scheelite CaO4W / HSE / computed VBM–CBM gap 5.7 eV